Calculated properties

- BaSrPb4 [P2/m, monoclinic]: WC (remark: doubtful: it includes the strain energy of another functional's geometry) formation energy -0.46 eV per atom
- Ru4NbC3N2 [R-3m, rhombohedral]: r2SCAN meta-GGA formation energy 0.37 eV per atom
- KBaAs [P-62m, hexagonal]: N12 formation energy -0.53 eV per atom
- MgAlInGeO6 [R3]: r2SCAN meta-GGA formation energy -2.48 eV per atom
- FeCo2S4 [C2/m]: DFT-LDA (remark: doubtful: it includes the strain energy of another functional's geometry) formation energy -0.69 eV per atom
- HfNb2P [Cmcm]: LAK (remark: doubtful: it includes the strain energy of another functional's geometry) formation energy -0.82 eV per atom
- BaVCoP2 [I-4m2, tetragonal]: r2SCAN meta-GGA (remark: doubtful) formation energy -0.93 eV per atom
- LaNiGe [P63/mmc, hexagonal]: DFT (PBEsol) formation energy -0.73 eV per atom